Crystal, Space group, Case, Method, Remark, Result
"zinc-blende-type AlN alloyed with B and La at cation fractions of 8.33% and 8.33%, respectively", -, "fully relaxed Al40B4La4N48 supercell, one special quasi-random structure", r2SCAN+rVV10, not checked against measurements, unit-cell edge length a 4.421 Å
N vacancy with added H and F near the interface of Al2O3 on GaN(0001), -, "1.5 Å deep in GaN, interface 1, Ga-face (0001) GaN/Al2O3", HSE06, one site in one model; not checked against measurements, "fixed-charge (q = 0) binding energy relative to free H and F atoms, positive if bound 6.09 eV; fixed-charge (q = -1) binding energy relative to free H and F atoms, positive if bound 6.71 eV; fixed-charge (q = -2) binding energy relative to free H and F atoms, positive if bound 7.09 eV"
amorphous InGaZnO4 with 6.9 OH per nm², -, "band of the bend of OH bonded to Ga and Si (the higher in wavenumber of 2 such; one mode per cell) at the reacting site after the step O-SiH2(NHtBu)* + H2O → O-SiH2(OH)* + tBuNH2 (earlier: SiH2(NHtBu)2 binds at O-H and loses NHtBu as tBuNH2), 1.2 nm² cell", r2SCAN+rVV10, "not checked against measurements; one small patch, and a learned potential made the glass; the product may have lower forms", IR intensity per cell with the field normal to the surface 26 km/mol
amorphous In-Ga-Zn-O (In:Ga:Zn = 3:1:1), -, "O atom (bonded to 2 In and 2 Zn; 3.46 Å from the defect) at an O vacancy (charge +2; the missing O was bonded to 2 In and 2 Zn; nearest metals In at 2.0 Å, In at 2.2 Å, Zn at 2.6 Å, Zn at 2.9 Å and Zn at 3.1 Å)", r2SCAN, such values missed their lab check; a learned potential made the glass; includes a lasting rearrangement of the glass, ¹⁷O quadrupole coupling C_Q (eQV_zz/h) -2.16 MHz; EFG asymmetry parameter η 0.83
surface-bound Al(CH3)F2 on aluminum-terminated NiAl(100), -, -, rev-vdW-DF2, this method missed its lab check on binding energies, harmonic free energy of adsorption at 10 Pa and 200 °C -1.21 eV; harmonic free energy of adsorption at 10 Pa and 300 °C -0.95 eV; harmonic free energy of adsorption at 10 Pa and 400 °C -0.69 eV
beta-Si3N4, -, "Tc substitutional on Si (Tc_{Si}), charge -2, spin 1/2, about C1 symmetry, nucleus: Si with 4 N at 1.65 to 1.77 Å, 3.06 Å from the atom with the most spin", r2SCAN on HSE06 geometries, -, Voronoi spin population of the atom 0.015 electrons
Nb in place of one Ru atom in the top plane of the Ru(10-11) surface, -, -, RPBE on rescaled rev-vdW-DF2 geometries, the same calculation in rev-vdW-DF2 missed its lab check on pure metals, substitution energy of Nb for Ru relative to bulk Nb and bulk Ru -0.83 eV; energy change on moving the impurity to this site from an equivalent site 4.4 Å below the surface -0.24 eV
α-quartz SiO2, #154, "Mg–Cu complex (Mg_{Si}–Cu_{i}), charge +2, spin 3/2, about C1 symmetry, nucleus: O with 2 Si at 1.60 to 1.63 Å, 5.28 Å from the atom with the most spin", r2SCAN on HSE06 geometries, -, oxygen-17 quadrupole coupling constant (QCC) -4.06 MHz; Voronoi spin population of the atom 0.113 electrons
glassy Ga2O3, -, "Ga atom (bonded to 4 O; to 5 O without the defect; 2.10 Å from the defect) at an O vacancy (charge 0; the missing O was bonded to 3 Ga; nearest metals Ga at 2.1 Å, Ga at 2.1 Å, Ga at 2.3 Å, Ga at 3.0 Å and Ga at 3.2 Å)", LAK on r2SCAN geometries, such values missed their lab check; a learned potential made the glass, ⁷¹Ga quadrupole coupling constant (C_Q) 16.7 MHz
GeS2 with an amorphous structure, -, "reaction Ge-S + H2 → Ge-H + H-S of one molecule with one Ge-S bond, for one representative 2.22 Å Ge–S bond, attacked Ge coordinated by 4 S, leaving S by 2 Ge, Ge–S–Ge angle 106°", rev-vdW-DF2 on r2SCAN+rVV10 geometries, not checked against measurements; a learned potential made the glass, initial-state energy (molecule next to the bond) referenced to the free gas and the bare glass -0.08 eV
vapor-phase conversion of WOF4 and GeH3 into WOF3 and GeH3F by an abstraction mechanism, -, -, transition-state theory with Eckart tunneling on r2SCAN-D4//ωB97X-D3(BJ), not checked against measurements; strong spin-orbit coupling is left out, log₁₀ of the second-order rate constant (cm³ molecule⁻¹ s⁻¹) in the infinite-pressure limit at 100 °C -13.8; log₁₀ of the second-order rate constant (cm³ molecule⁻¹ s⁻¹) in the infinite-pressure limit at 200 °C -13.5; log₁₀ of the second-order rate constant (cm³ molecule⁻¹ s⁻¹) in the infinite-pressure limit at 300 °C -13.3; log₁₀ of the second-order rate constant (cm³ molecule⁻¹ s⁻¹) in the infinite-pressure limit at 400 °C -13.2
surface reaction CH3CH2I* → C2H5* + I* over Rh(111) at a Me-amd coverage of 2.5 per nm², -, "1.57 nm² cell, Me-amd: N,N'-dimethylacetamidinate", harmonic transition-state theory on r2SCAN+rVV10//rev-vdW-DF2, the same calculation in rev-vdW-DF2 missed its lab check on clean surfaces' barriers; the slab's lower magnetic state isn't used, "decadic logarithm of the forward rate coefficient in s⁻¹ at 200 °C 9.3; decadic logarithm of the forward rate coefficient in s⁻¹ at 300 °C 9.8; decadic logarithm of the forward rate coefficient in s⁻¹ at 400 °C 10.2; log10 of the reverse rate constant in s⁻¹ at 300 °C, per site at unit coverages -5.2"
"SiH4(ads) → SiH3(ads) + H(ads) on TaSi2(10-12) (Si termination, Si precoverage 11.8 nm⁻²)", -, surface cell area 1.53 nm², harmonic transition-state theory on RPBE//rev-vdW-DF2, "the reactant is unbound in this method, so this means little", decadic logarithm of the forward rate coefficient in s⁻¹ at 200 °C 7.4; decadic logarithm of the forward rate coefficient in s⁻¹ at 300 °C 8.1; decadic logarithm of the forward rate coefficient in s⁻¹ at 400 °C 8.7
a free-standing (010) film of 6 cation layers cut from brookite (Pbca) TiO2, -, "indexed on a 9.2 × 5.4 × 5.1 Å cell, with 2 H2O taken up on each face per 47 Å² cell", r2SCAN+rVV10, this method missed its lab check, "E_surf (mean of both faces, relative to the crystal and free H2O at 0 K) 0.4 J/m2; binding energy per adsorbed H2O relative to the pristine film (negative for favorable binding) -1.362 eV"
amorphous In-Ga-Zn-O (In:Ga:Zn = 2:3:1), -, "In atom (bonded to 5 O; 3.10 Å from the defect) at an O vacancy holding two H (charge 0; as two H on metals; the missing O was bonded to 1 In and 2 Ga; nearest metals In at 1.9 Å, Ga at 2.0 Å, Ga at 2.5 Å, Ga at 3.2 Å and Ga at 3.6 Å)", r2SCAN, not checked against measurements; a learned potential made the glass; includes a lasting rearrangement of the glass; with the core hole its sign may differ, In 1s XPS binding energy shift (initial-state approximation) referenced to the mean of all In sites in the defect-free film -0.11 eV; initial-state chemical shift of the In 1s XPS binding energy from the same atom's defect-free value -0.06 eV
rutile SnO2, #136, "Ni substitutional on Sn (Ni_{Sn}), net magnetization 0 μB (q = 0), 1 μB (q = -1), metastable geometry for q = -1", DD-r2SCAN, "a lower electronic state was found; such barriers missed their lab check, and real ones can be far lower", "electron capture barrier from Marcus theory (initial charge state 0) 0.58 eV; classical activation energy for hole capture at charge -1, from the CC diagram 0.10 eV; hole capture barrier from Marcus theory (initial charge state -1) 0.08 eV"
4H-SiC, -, "Mg–vacancy complex (Mg_{Si}–V_{C}), 4H polytype, charge 0, Cs symmetry, local vibrational mode: the 2nd highest of 3, mostly of atoms other than the defect's Mg, in a phonon gap", r2SCAN, "its lab check passed, but had no case like this", harmonic isotopic frequency shift on replacing ²⁴Mg with ²⁶Mg at the defect's Mg site -1.3 cm⁻¹
amorphous In-Ga-Zn-O (In:Ga:Zn = 1:1:2), -, "Zn atom (bonded to 3 O; to 4 O without the defect; 3.37 Å from the defect) at an O vacancy holding one H (charge -1; as H on metal; the missing O was bonded to 1 In, 1 Ga and 1 Zn; nearest metals Ga at 1.7 Å, In at 2.2 Å, Zn at 2.4 Å, Zn at 3.1 Å and Zn at 3.2 Å)", r2SCAN, "such values missed their lab check; a learned potential made the glass; it may ionize in a larger cell; metals trap two of the electrons, and in HSE06 such forms are almost never as stable as charge +1", QCC C_Q for Zn-67 -11.4 MHz; EFG asymmetry parameter η 0.88
Ge-Si bond oxidation in SiGe (modeled as a Ge(OH)F2-SiH3 cluster) by peracetic acid (PAA) in aqueous solution, -, multistep oxidation in 1 M etchant with 3 extra explicit solvent waters, ωB97M-V/SMD//B3LYP-D4, "this method missed its lab check; B3LYP-D4 and ωB97M-V disagree, so the saddle may be misplaced; ωB97M-V's barriers for Ge and SiGe are far above those from measured etch rates", "activation free energy at 25 °C (largest rise from the reactants or any earlier minimum, on or off the pathway) 68.0 kJ/mol; log10 of the Eyring rate constant per bond (s⁻¹) at 25 °C and 1 M etchant 0.9"
clean Ge(100)-p(2×2) with buckled dimers, -, "C atom (in C6H18N3Sn; bonded to 3 H and N; one of 6 alike) of reacted Sn(NMe2)4 (split into C6H18N3Sn (on Ge) and C2H6N (on Ge)), 0.78 nm⁻² coverage", HSE06 ΔSCF on r2SCAN+rVV10 geometries, "its lab check passed, but had no case like this; other products may be lower", "EB(C 1s) (adsorbate-free surface E_vac = 0, calibrated to one experimental line) 290.38 eV"
monoclinic ZrO2, P21/c, "C on O's site next to Y on Zr's site, charge +2, spin 1/2, on the O site with 3 Zr at a mean 2.09 Å, about C1 symmetry", r2SCAN on HSE06 geometries, -, sum of C atomic spin populations 0.51 electrons; sum of O atomic spin populations 0.29 electrons; sum of Y atomic spin populations 0.00 electrons; sum of Zr atomic spin populations 0.21 electrons
AlN, -, "Sc–Si complex (Sc_{Al}–Si_{Al}), charge 0, spin 1/2, about C1 symmetry, nucleus: Al with 4 N at 1.87 to 1.94 Å, 2.97 Å from the atom with the most spin", r2SCAN on HSE06 geometries, the isotropic part lacks core polarization, ²⁷Al Fermi contact coupling A_iso 3.07 MHz; axial part b of the aluminum-27 hyperfine interaction (A∥ = A_iso + 2b) 6.50 MHz
"bilayer ZnBr2 on SnSe2 (CdI2-type, parallel, AbC BcA)", -, "site letters run upward, cations lowercase and anions uppercase, layers constrained to equal in-plane lattice constants", rev-vdW-DF2 with spin-orbit coupling, not checked against measurements, calculated bandgap 0.6 eV
host O atom near the interface of HfO2 on Si(001), -, "0.0 Å into the Si from interface 1, the upper (001) face of Si against HfO2, total charge +1, reaction: H in a bond of the channel → H on the interface's O", HSE06, one path at one site in one model; an end point may not be fully relaxed; the products have a lower arrangement; not checked against measurements, reverse activation energy 0.81 eV
GaN, -, "Li–S complex (Li_{Ga}–S_{N}), most stable geometry for each charge state", DD-r2SCAN, not checked against measurements, "Ω_rel at q = 0 11.8 Å^3; strain derivative of the formation energy in charge state 0 under tensile biaxial strain in the (001) plane -269 meV/%; minimum ∂E_form/∂ε over orientations, uniaxial tension along [100] with lateral relaxation, charge state 0 -102 meV/%; dE_f/dε for uniaxial stress ∥ [100] (ε > 0 in tension, q = 0, max. over orientations) -85 meV/%"
Ta4N3, #139, "migration of the Si interstitial, rock-salt (B1) derivative with ordered vacancies", r2SCAN, -, Bader charge on Si in the most stable configuration -0.91 e; local magnetic moment on Si in the most stable configuration 0 μB; ground-state relaxation volume 13.8 Å^3; shortest Si–Ta interatomic distance in the most stable configuration 2.34 Å; shortest Si–N interatomic distance in the most stable configuration 3.03 Å
hydroxylated α-Al2O3(0001) slab carrying 15.3 bridging OH groups per square nanometre, -, "reaction O-InMe2* + H2O → O-InMe(OH)* + CH4 (co-reactant's ligand exchange; following O-H* + InMe3 → O-InMe2* + CH4; the grafted In is bonded to one O and one OH of the surface), 1.37 nm² supercell", HSE06-D3(BJ)//r2SCAN+rVV10, not checked against measurements, "binding energy of the reactant to the surface (negative if bound) -0.68 eV; reaction energy after byproduct desorption, relative to the separated reactants -0.66 eV; energy of the separated products relative to the separated reactants for the best site identified -1.03 eV; reaction energy from isolated reactants to adsorbed products (before desorption) -0.88 eV; energy of desorption of the volatile reaction product 0.22 eV"
Sn-O bond breaking by HF2⁻(aq) in SnO2 modeled as a SnF3-OSn(OH)3 cluster, -, "3 extra explicit H2O, [etchant] = 1 M, incoming ligand coordinates to the metal first", r2SCAN-D4/SMD//B3LYP-D4, "this method missed its lab check; includes the metal's uptake of water; the metal may hold too few waters; forms with a further bridge, which can be much lower, were left out", ΔG(separated reactants → product complex) at 25 °C -218.4 kJ/mol
As vacancy in the interfacial region between Al2O3 and the Ga-terminated GaAs(001) substrate, -, "7.6 Å into the GaAs from interface 1, the upper cation-terminated (001) face of GaAs against Al2O3, at a site bonded to 4 Ga, Fermi level at the VBM of GaAs, against grey As", r2SCAN, one site in one model; the defect moves or rebonds away from this site; not converged with the cell's size; not checked against measurements, defect formation energy in charge state -2 4.93 eV; defect formation energy in charge state -3 5.45 eV
amorphous In-Ga-O with In:Ga = 1:2, -, "H atom (neighbours Ga at 1.72 Å (which has 4 O), In at 1.93 Å (5 O); nearest O at 2.49 and 2.56 Å) at interstitial H (charge -1; as H on metal; nearest metals Ga at 1.7 Å, In at 1.9 Å, Ga at 3.0 Å, Ga at 3.3 Å and In at 3.3 Å)", LAK on r2SCAN geometries, "such values missed their lab check, which had only other elements; a learned potential made the glass; usually not the lowest form at this charge", ²H QCC (C_Q) 0.065 MHz; EFG asymmetry parameter η 0.22
monoclinic HfO2, #14, "Sn–O complex (Sn_{Hf}–O_{i}), charge +1, spin 1/2, about C1 symmetry, nucleus: Sn with 7 O at 2.03 to 2.40 Å, part of the defect, 2.84 Å from the atom with the most spin", DD-PBE0 on HSE06 geometries, -, Voronoi spin population of the atom 0.002 electrons
the gas-phase protolysis GeCl2I2 + HI → GeClI3 + HCl, -, -, ωB97M-V//ωB97X-D3(BJ), -, enthalpy of reaction at 298 K -7.6 kJ/mol; Gibbs free energy of reaction at 100 °C and 1 bar -4.5 kJ/mol; Gibbs free energy of reaction at 200 °C and 1 bar -3.3 kJ/mol; Gibbs free energy of reaction at 300 °C and 1 bar -2.0 kJ/mol; Gibbs free energy of reaction at 400 °C and 1 bar -0.7 kJ/mol